NH<sub>3</sub> adsorbed on Mo(111), surface cell area 1.2 nm²
functional: rev-vdW-DF2
remark: at best metastable in rev-vdW-DF2
Φ at 10.0 adsorbates per nm²: 2.39 eV
average Bader charge per adsorbate at a coverage of 10.0 nm⁻²: -0.12 e

bare ruthenium(0001), full inhibitor layer of butylphosphonic acid (bound by BuPO3H2 → PC4H10O3* + ½ H2), 1.57 nm² surface unit cell, packing density 5.7 molecules/nm²
functional: r2SCAN+rVV10
remark: some protons have moved
workfunction: 2.76 eV